First-principles data

| Formula | Space group | Case | Method | Remark | Base-10 logarithm of the number of vacancies per host atom needed to bind half of the boron atoms at 100 °C | Base-10 logarithm of the number of vacancies per host atom needed to bind half of the boron atoms at 400 °C | Base-10 logarithm of the number of vacancies per host atom needed to bind half of the boron atoms at 800 °C |
|---|---|---|---|---|---|---|---|
| cubic TaC | Fm-3m, cubic | B bound to the C vacancy | PBEsol on rescaled r2SCAN geometries | not checked against measurements | -54.5 | -30.0 | -18.6 |
| RhSi | Pnma | B trapped at a vacancy of Rh | PBEsol on rescaled r2SCAN geometries | not checked against measurements | -7.8 | -4.6 | -3.2 |
| cubic OsAl | Pm-3m, cubic | B bound to the Os vacancy | PBEsol on rescaled r2SCAN geometries | not checked against measurements | -13.2 | -8.1 | -5.8 |
| cubic CoAl | Pm-3m, cubic | B bound to the Al vacancy | RPBE on rescaled r2SCAN geometries | not checked against measurements; run without spin, though r2SCAN would give the crystal moments | -52.9 | -29.9 | -19.3 |
| TiAl | P4/mmm | B trapped at a vacancy of Al | RPBE on rescaled r2SCAN geometries | not checked against measurements; run without spin, though r2SCAN would give the crystal moments | -16.5 | -10.0 | -7.1 |
| orthorhombic TiSi | Pnma, orthorhombic | B bound to the Ti vacancy | RPBE on rescaled r2SCAN geometries | not checked against measurements | -15.8 | -9.0 | -5.8 |
| cubic Al3Sc | Pm-3m, cubic | B bound to the Al vacancy | r2SCAN | not checked against measurements | -12.4 | -7.6 | -5.3 |
| tetragonal WSi2 | I4/mmm, tetragonal | B bound to the Si vacancy | r2SCAN+rVV10 on rescaled r2SCAN geometries | not checked against measurements | -46.4 | -26.1 | -16.8 |
| hexagonal Ti2AlC | P63/mmc, hexagonal | B bound to the Ti vacancy | r2SCAN | not checked against measurements; the lone vacancy reconstructs, with one Al atom moved from its own site to a site of Ti | -9.5 | -5.0 | -2.9 |
| cubic NiAl | Pm-3m, cubic | B bound to the Al vacancy | PBEsol on rescaled r2SCAN geometries | not checked against measurements; the lone vacancy reconstructs, with one Ni atom moved from its own site to a site of Al | -39.6 | -22.0 | -13.9 |
| cubic RuAl | Pm-3m, cubic | B bound to the Ru vacancy | PBEsol on rescaled r2SCAN geometries | not checked against measurements | -14.6 | -9.0 | -6.4 |